Simulation summary

[transition-state theory on rev-vdW-DF2//r²SCAN+rVV10] a-SiO2 slab with 4.1 surface OH per nm², reaction O-H* + Hf(MeCp)2Me(OMe) → O-Hf(MeCp)2Me* + MeOH (Hf(MeCp)2Me(OMe) = methoxo(methyl)bis(methylcyclopentadienyl)hafnium) at a full inhibitor layer of (dimethylamino)trimethylsilane (bound by SiMe3(NMe2) + H* → SiC3H9* + C2H7N; 2.8 per nm²), less one molecule per cell,, 10 Pa gas pressure, 1.45 nm² cell (remark: not checked against measurements; one patch of a glass that a learned potential made; the separated products may be too high; the slab has a lower form; with estimated vibrations): Arrhenius desorption energy E_des of the gaseous product, T = 250 °C = 0.46 eV, 250 °C desorption rate constant of the gaseous product, as log10(k/s⁻¹) = 12.3
[LAK on r²SCAN geometries] amorphous InGaZnO4 of low density (4.75 g/cm³), In atom (neighbours O at 1.99, 2.05, 2.09 and 2.11 Å; nearest metal In at 3.21 Å; 3.85 Å from the defect) at interstitial H (charge +1; as a hydroxyl; nearest metals Ga at 2.4 Å, In at 2.7 Å, Ga at 3.3 Å, Zn at 3.5 Å and Ga at 3.7 Å) (remark: such values missed their lab check, which had only other elements; a learned potential made the glass): C_Q(¹¹⁵In) = -311 MHz, quadrupolar asymmetry = 0.71
[r²SCAN+rVV10 on rescaled rev-vdW-DF2 geometries] substitutional P at a site 5.2 Å below the Mo(111) surface (remark: the same calculation in rev-vdW-DF2 missed its lab check on pure metals): ΔE_sub (P from PH3(g) − 3/2 H2(g), Mo to Mo(s)) = 0.25 eV
[transition-state theory on rev-vdW-DF2//r²SCAN+rVV10] pristine Ru(0001), reaction SiH3(NiPr2) → SiH3* + NiPr2* (SiH3(NiPr2) = (diisopropylamino)silane) at a full inhibitor layer of butanethiol (bound by BuSH → C4H9S* + ½ H2; 5.7 per nm²), 10 Pa gas pressure, 1.57 nm² cell (remark: not checked against measurements; from a constrained structure, not a true saddle; the final products' energy is unknown; the inhibitors move aside, over an unknown barrier; with estimated vibrations): log10 of the net rate per site in s⁻¹ at 150 °C, ignoring competing reactions = -66.0, log10 of the net rate per site in s⁻¹ at 250 °C, ignoring competing reactions = -53.6, log10 of the net rate per site in s⁻¹ at 350 °C, ignoring competing reactions = -45.1
[rev-vdW-DF2//r²SCAN+rVV10] otherwise bare Si(001)-(2×1) strained −1.5% in plane, reaction SiH2* → SiH* + H* (decomposition of an adsorbed fragment; the group's H moves to a surface Si atom that is bonded to its site) bridging neighbouring atoms of two dimers in one row (Si and Si), 2.29 nm² surface cell (remark: r2SCAN+rVV10 missed its lab check on barriers; a spin crossing wasn't calculated; a state with two lone dangling bonds may have a lower, spin-polarized form): ΔE‡ = 0.77 eV
[HSE06 ΔSCF on r²SCAN+rVV10 geometries] bare (-111) surface of monoclinic HfO2, surface Hf atom (bonded to 6 O, and to Br of the adsorbate; 1.1 Å below the adsorbate-free surface's top heavy atom) beside intact adsorbed HBr, surface coverage 0.76 nm⁻² (remark: its lab check passed, but had no case like this; at best metastable, as a reacted form is lower; less sure for a transition metal in a compound): hafnium 4f7/2 core-electron binding energy shift (ΔCEBE) from the same level in the substrate = 0.31 eV